Computed values

formula; case; theory; remark; average polar displacement of Hf along a [Å]; b component of the average Hf polar displacement [Å]; average c-axis polar displacement of hafnium atoms [Å]; formal-charge ionic polarization [μC cm⁻²]
perovskite SrHfO3 with 2 Er for Hf and 1 O vacancy in 8 formula units; lowest arrangement found, stress-free, space group Pm, pseudocubic axes a ≤ b ≤ c; r2SCAN+rVV10; "not checked against measurements; includes local shifts around the defects"; 0.000; 0.024; 0.027; 3.0